Computed values

At the r²SCAN level, an In atom (bonded to 5 O; 2.78 Å from the defect) at an O vacancy (charge +2; the missing O was bonded to 2 In, 1 Ga and 1 Zn; nearest metals Ga at 2.1 Å, In at 2.4 Å, Zn at 2.6 Å, In at 2.8 Å and Zn at 3.2 Å) in a-InGaZnO4 (remark: such values missed their lab check, which had only other elements; a learned potential made the glass; includes a lasting rearrangement of the glass) shows an indium-115 quadrupolar coupling C_Q of 366 MHz and an EFG asymmetry parameter η of 0.38.